We ran PBEsol on KScO2 (R3m) and found that its volume is 14 Å³/atom.
When hexagonal ZnTi4C2Sb (P-6m2) is calculated with BLYP, the theoretical band gap is 0.0 eV.
We ran rVV10 on Hf2SSe2Te (P3m1) (+1.5% uniaxial strain along [11-20]) and found that its density of states within about 0.2 eV of the Fermi level is 0.226 states/eV per atom, its energy relative to the unstrained cell is 1.486 meV/atom and its uniaxial stress, positive in tension is 1.289 GPa.
We ran r²SCAN on Ag2TiCrS4 (P2/m) (on the lattice of Na2TiCrS4) and found that its magnetic moment is 0.5 μB/atom.
When cubic intermetallic Ca3Y (Pm-3m) is calculated with HSE06, the volume is 41 Å³/atom.
When K2RbScI6 (R3) is calculated with SevenNet-l3i5 (machine-learned potential), the shear modulus (Hill average) is 2.09 GPa, the Young's modulus (Hill average) is 5.72 GPa, the elastic constant C11 is 9.73 GPa, the elastic constant C12 is 6.37 GPa, the elastic constant C13 is 5.92 GPa and the elastic constant C33 is 8.21 GPa.
We ran AM05 on tetragonal cadmium strontium oxide (Cd4SrO5) (I4/m) and found that its theoretical smallest direct gap is 0.735 eV.
We ran HSE06 on 18R-ZnS (R3m) and found that its theoretical smallest direct gap is 3.496 eV. As measured, ZnS (β, zincblende, F-43m) has a band gap of 3.84 eV.
When tetragonal intermetallic Mg4RhAg (P4/mmm) (at 1.5 GPa) is calculated with HSE06, the theoretical band gap is 0.0 eV.
We ran LDA on triclinic cadmium magnesium zinc oxide (Cd2MgZn3O6) (P1) (remark: doubtful: it includes the strain energy of another functional's geometry) and found that its formation energy is -1.9 eV/atom.
We ran Stillinger-Weber (force field) on trigonal Zn5CdS4Se2 (P3m1) (+2.25% shear strain between [0001] and [11-20]) and found that its energy relative to the unstrained cell is 1.047 meV/atom and its shear stress is 0.696 GPa.
When tetragonal SnHgCdGeAs4 (I-4) is calculated with r²SCAN, the volume is 27 Å³/atom.